DFT results

shandite-type Ni₃In₂Se₂, biaxially strained by -0.75% in the (11-20) plane by DFT-PBEsol (remark: without LO-TO splitting) => highest zone-center phonon 341 cm⁻¹
tetragonal Pb₆CdSe₇ (I4/mmm), biaxially strained by +1% in the (110) plane by DFT (LDA) => theoretical smallest direct gap 0.487 eV
KSe8 (I4/mmm) by hybrid DFT (HSE06) => volume 36.7 Å³ per atom
orthorhombic K₂PtSe₂ (Cmc2₁) by DFT (r2SCAN) => electron effective mass 0.64 electron masses
CaYNi2As2 (P-3m1) by optB86b-vdW (remark: doubtful: it includes the strain energy of another functional's geometry) => formation energy -0.99 eV per atom
tetragonal ScAuCu (P4/mmm) by DFT (r2SCAN) => volume 16.6 Å³ per atom
monoclinic Ti₃NbAl₄ (C2/m) by PET-OMAD-S (machine-learned potential) => lowest optical phonon at the zone centre (negative if imaginary) 129.0 cm⁻¹
monoclinic Cs₂KLa₃Te₆ (C2/m) by DFT-PBEsol => bulk modulus 27 GPa
MnRh2Si (Fm-3m) by hybrid DFT (HSE06) => formation energy -0.92 eV per atom
CaGaH5 (F-43m) by PET-OMAD-S+D3(BJ) (machine-learned potential) (remark: without LO-TO splitting) => highest zone-center phonon 1910 cm⁻¹
Be2Al2Si2P5N (P1), -1.2% uniaxial strain along [100] by DFT (r2SCAN) (remark: doubtful) => mean electronic relative permittivity 8.576, long-wavelength refractive index (mean over directions) 2.929
B2NP (P3m1) by optB88-vdW (remark: without LO-TO splitting) => highest zone-center phonon 959 cm⁻¹
trigonal V₂PdAgS₄ (P-3m1) by TM (remark: doubtful: it includes the strain energy of another functional's geometry) => formation energy -0.75 eV per atom
ScIr2Ga4 (R-3m) by SevenNet-0 (machine-learned potential) => volume 16.5 Å³ per atom
monoclinic InGa₂BAs₄ (Pm) by rMS-RPBEl (remark: doubtful: it includes the strain energy of another functional's geometry) => formation energy -0.06 eV per atom
tetragonal ordered In₀.₂₅Al₀.₇₅P (P-4m2) by GW (G0W0 from HSE06) => theoretical smallest direct gap 2.594 eV
tetragonal LaSc₂InN (P4/mmm) by BEEF-vdW => volume 21.5 Å³ per atom
monoclinic Rb₂GeF₂Cl₄ (C2/m) by r²SCAN0 => theoretical smallest direct gap 5.868 eV
trigonal ordered MoS₀.₄Se₁.₂Te₀.₄ (P3m1) by vdW-DF3-opt1 => volume 20.5 Å³ per atom
Sr3Cu2AgAs3 (R32) by hybrid DFT (HSE06) => bulk modulus 57 GPa
tetragonal MgPd₂Ag (P4/mmm) by r²SCAN+rVV10 (remark: doubtful: it includes the strain energy of another functional's geometry) => formation energy -0.42 eV per atom
cubic Ca₃AlO (Pm-3m) by DFT (LDA) => volume 21.1 Å³ per atom
chalcopyrite zinc germanium arsenide, P = 2 GPa by hybrid DFT (HSE06) => theoretical band gap 1.16 eV; vs experimental value: ZnGeAs2 (chalcopyrite, I-42d) at ambient pressure: band gap = 1.15 eV (at Γ)
orthorhombic ordered BaS₀.₂Se₀.₈ (Immm) by DFT (r2SCAN) => formation energy -2.39 eV per atom
tetragonal CoNi₂ (I4/mmm), biaxially strained by +1% in the (001) plane by DFT (LDA) => magnetic moment 1.01 μB per atom
orthorhombic aluminum niobate (Cmmm) by DFT-PBEsol => lowest optical phonon at the zone centre (negative if imaginary) -50.60 cm⁻¹, mean electronic relative permittivity 5.165, long-wavelength refractive index (mean over directions) 2.273
rhombohedral ordered Sn₀.₃₇₅Si₀.₆₂₅ (R3m) by DFT (r2SCAN) (remark: without LO-TO splitting) => highest zone-center phonon 465 cm⁻¹
ZrGa2Ge (P4/mmm) by DFT-PBEsol => resistivity from phonons at 300 K (in the basal plane) 26.91 μΩ cm, resistivity from phonons at 300 K (along c) 36.05 μΩ cm, electron-phonon coupling constant λ 1.236, electrons' mean free path at 300 K 3.423 nm
Ba2AgAs (R3m) by PET-OMat-S (machine-learned potential) => volume 41.3 Å³ per atom
monoclinic AgGaSeTe (Cc), P = 6 GPa by HSEsol => theoretical band gap 1.46 eV
2H-barium nickelate, biaxially strained by +1.5% in the (10-10) plane by hybrid DFT (HSE06) => theoretical band gap 3.13 eV
RhCu2Al3 (P4/mmm) by DFT-PBEsol => density of states within about 0.2 eV of the Fermi level 0.349 states/eV per atom, elastic constant C11 157.1 GPa, elastic constant C12 160.8 GPa, elastic constant C13 132.1 GPa, elastic constant C33 208.8 GPa, elastic constant C44 101.0 GPa